{"compound": "amorphous InGaZnO4", "system": "Zn atom (bonded to 4 O; 3.38 Å from the defect) at interstitial H (charge -1; as a hydroxyl; nearest metals In at 2.5 Å, In at 2.5 Å, In at 2.6 Å, Zn at 2.9 Å and Ga at 3.1 Å)", "method": "HSE06 on r2SCAN geometries", "remark": "such values missed their lab check; a learned potential made the glass; metals trap two of the electrons, and in HSE06 such forms are almost never as stable as charge +1; includes a lasting rearrangement of the glass", "⁶⁷Zn NQCC (C_Q) [MHz]": 16.0}